Calculated properties

formula  symmetry  case  functional  remark  result
VInPF6  P3  -  optB88-vdW+U  -  largest local spin magnetic moment μ_spin 2.741 μ_B
GaBr2I  P63/mmc  -1.5% biaxial strain in the (11-20) plane  WC  -  mean atomic volume 39.7 Å^3/atom
AlCuPt2  Pmmm, No. 47  -  LAK  -  formation energy -0.73 eV per atom
Mo2O3 (molybdenum sesquioxide)  R-3c, No. 167  -  DFT (r2SCAN)  -  theoretical Eg 0.00 eV
B11 CuTi  -  ε_biax = +3% in the (110) plane, all other strains zero  EAM (force field)  without LO-TO splitting  ω_max(Γ) 242 cm⁻¹
CaBiAsO6  P312  +1% biaxial strain in the (11-20) plane  DFT (r2SCAN)  -  theoretical minimum direct band gap 2.363 eV
SnCoCe3  Pm-3m, No. 221  -  PBEsol+SOC  -  net spin moment 0.30 Bohr magnetons per atom
BiSnIn2Cu  P3m1, No. 156  -  HISS  -  N(E) within ~0.2 eV of EF 0.405 states/eV per atom
PbGeSi6  Amm2  -  hybrid DFT (HSE06)  doubtful: so small a gap may close between the k-points  theoretical Eg 0.07 eV
Ta5Ru  Cmmm  +4.5% uniaxial strain along [100], other dimensions held  PET-OMat-S (machine-learned potential)  -  minimum optical phonon frequency ω_min at the Γ point (imaginary modes negative) 95.41 cm⁻¹
CaZn7O8  P3m1  +1.5% biaxial strain in the (10-10) plane  rigid-ion Morse (force field)  -  mean atomic volume 12.4 Å^3/atom
BiAgLi2Br6  R3, No. 146  -  DFT (PBEsol)  -  static dielectric constant 14.0